DFT results

With HSE06, we obtain for trigonal ordered Cd0.5Mg0.5S0.25Te0.75 [P3m1, No. 156] a unit cell dimension a of 4.473 angstrom, a c of 14.64 angstrom, a theoretical density of 4.506 g/cm^3 and an average nearest-neighbor distance of 2.704 angstrom.